At the PBEsol level, trigonal ZnO (zinc oxide) in P3m1, #156 shows a hole effective mass m_h* harmonically averaged over directions of 0.355 m_0 and a median energy of optical transitions of 5.736 eV. Experiment gives ZnO (wurtzite, P63mc) a hole mass of 0.59 m_e.
According to PBEsol, rhombohedral Rb4BeAsP in R3m, #160 (remark: without LO-TO splitting) has a highest optical phonon frequency at Γ of 815 1/cm.